First-principles data

TlICl4 in Fddd was studied in r2SCAN meta-GGA, where its r2SCAN gap without SOC equals 1.94 eV.

Within r2SCAN meta-GGA, CuAuI2 in Pm is found to have a r2SCAN gap without SOC of 0.45 eV.

RbHgCl2F in P2_1/m was studied in r2SCAN meta-GGA, where its r2SCAN gap without SOC equals 2.90 eV.

Within r2SCAN meta-GGA, (H3O)NO3·2H2O in P2_12_12_1 is found to have a r2SCAN gap without SOC of 4.22 eV.

Within r2SCAN meta-GGA, Ag3PdBr7 in Cm is found to have a r2SCAN gap without SOC of 0.24 eV.

K2Cd2SeS2 in C2/m was studied in r2SCAN meta-GGA, where its r2SCAN gap without SOC equals 1.28 eV.

Within r2SCAN meta-GGA, Cs4RbH5 in R-3m is found to have a r2SCAN gap without SOC of 2.69 eV.

Within r2SCAN meta-GGA, ZnBeS2 in Pna2_1 is found to have a r2SCAN gap without SOC of 4.03 eV.

Within r2SCAN meta-GGA, BaSiH6 in R-3m is found to have a r2SCAN gap without SOC of 2.51 eV.

Within r2SCAN meta-GGA, Ca2HgBr6 in C2/m is found to have a r2SCAN gap without SOC of 2.38 eV.

Within r2SCAN meta-GGA, KH2Br in Pmmn is found to have a r2SCAN gap without SOC of 5.63 eV.

Ti2RhIrAs2 in Pm was studied in r2SCAN meta-GGA, where its r2SCAN gap without SOC equals 1.11 eV.

VO(PO4) in C2/m was studied in r2SCAN meta-GGA, where its r2SCAN gap without SOC equals 2.05 eV.

PbVF7 in P-1 was studied in r2SCAN meta-GGA, where its r2SCAN gap without SOC equals 2.19 eV.

Ge5F12 in P2_1/c was studied in r2SCAN meta-GGA, where its r2SCAN gap without SOC equals 5.01 eV.

Within r2SCAN meta-GGA, Na5WO4N in Cmc21 is found to have a r2SCAN gap without SOC of 3.72 eV.

Within r2SCAN meta-GGA, Ag3VTe4 in P-43m is found to have a r2SCAN gap without SOC of 0.67 eV.

NaTl2PaBr8 in P2/m was studied in r2SCAN meta-GGA, where its r2SCAN gap without SOC equals 1.02 eV.

Ba5P2O2 in Fmmm was studied in r2SCAN meta-GGA, where its r2SCAN gap without SOC equals 1.05 eV.

Within r2SCAN meta-GGA, Bi4NbO8Br in Pbcn is found to have a r2SCAN gap without SOC of 2.22 eV.

Cs2MgBe2S4 in C2/m was studied in r2SCAN meta-GGA, where its r2SCAN gap without SOC equals 3.31 eV.

C14H18BrNO4S in P21 was studied in r2SCAN meta-GGA, where its r2SCAN gap without SOC equals 4.40 eV.

Within r2SCAN meta-GGA, Tl2Nb3Br9 in C2/m is found to have a r2SCAN gap without SOC of 1.08 eV.

Within r2SCAN meta-GGA, Ca2YPaN4 in P2/m is found to have a r2SCAN gap without SOC of 1.61 eV.